Simulation summary

HSE06 under pressure (with r2SCAN+rVV10's cells and pressures) predicts that Ba4 I5 Sb1 (Immm) has a least direct HSE06 gap's slope with the logarithm of the volume of 1.90 eV.
HSE06 under pressure (with r2SCAN+rVV10's cells and pressures) predicts that Ag1 Ba2 I1 O6 (Fm-3m) has a least direct HSE06 gap's slope with the logarithm of the volume of 2.87 eV.